Calculated properties

crystal & case & theory & remark & k$_{iz}$ (Maxwellian, T$_e$ = 2 eV) [m³/s] & k$_{iz}$ (Maxwellian, T$_e$ = 3 eV) [m³/s] & k$_{iz}$ (Maxwellian, T$_e$ = 5 eV) [m³/s] & k$_{iz}$ (Maxwellian, T$_e$ = 10 eV) [m³/s] \\
\hline
gaseous IrHF & name: fluorohydridoiridium & binary-encounter-Bethe (BEB) theory on Hartree-Fock orbitals with an ωB97M-V threshold & not checked against measurements; Hartree-Fock's electronic state may differ from DFT's; a ground state's spin is unsure & 2.2e-16 & 1.7e-15 & 1.1e-14 & 5.3e-14 \\
gaseous W(CO)4(NCMe) & name: (acetonitrile)tetracarbonyltungsten & binary-encounter-Bethe (BEB) theory on Hartree-Fock orbitals with an ωB97M-V threshold & not checked against measurements; its ionization threshold is unsure; Hartree-Fock's electronic state may differ from DFT's & 2e-15 & 9.3e-15 & 4e-14 & 1.7e-13 \\
gaseous OsO2F & name: fluorodioxoosmium & binary-encounter-Bethe (BEB) theory on Hartree-Fock orbitals with an ωB97M-V threshold & not checked against measurements; its ionization threshold is unsure; Hartree-Fock's electronic state may differ from DFT's & 5.5e-17 & 6e-16 & 5.2e-15 & 3.6e-14 \\
gaseous IrH2F2 & name: difluorodihydridoiridium & binary-encounter-Bethe (BEB) theory on Hartree-Fock orbitals with an ωB97M-V threshold & not checked against measurements; Hartree-Fock's electronic state may differ from DFT's & 5.4e-17 & 6.1e-16 & 5.6e-15 & 3.8e-14 \\
gaseous MoCpMe & name: (cyclopentadienyl)(methyl)molybdenum & binary-encounter-Bethe (BEB) theory on Hartree-Fock orbitals with an ωB97M-V threshold & not checked against measurements; Hartree-Fock's electronic state may differ from DFT's & 1.4e-15 & 7.4e-15 & 3.6e-14 & 1.6e-13 \\
gaseous Nb(NMe2) & name: (dimethylamido)niobium & binary-encounter-Bethe (BEB) theory on Hartree-Fock orbitals with an ωB97M-V threshold & not checked against measurements; Hartree-Fock's electronic state may differ from DFT's & 2.1e-15 & 9.1e-15 & 3.6e-14 & 1.3e-13 \\
gaseous CH3CCl3 & name: 1,1,1-trichloroethane & binary-encounter-Bethe (BEB) theory on Hartree-Fock orbitals with an ωB97M-V threshold & not checked against measurements & 1.8e-16 & 1.9e-15 & 1.5e-14 & 8.6e-14 \\
gaseous [InI3]2 & name: indium triiodide dimer & binary-encounter-Bethe (BEB) theory on Hartree-Fock orbitals with an ωB97M-V threshold & not checked against measurements & 1.5e-15 & 1.2e-14 & 6.9e-14 & 3.1e-13 \\